Calculated properties

We ran DFT (r2SCAN) on tetragonal Fe₄Rh₃Ir₉ (P-42m, #111) and found that its tensile strain at the peak stress is 12 % and its ideal tensile strength along a cube axis is 24.0 GPa.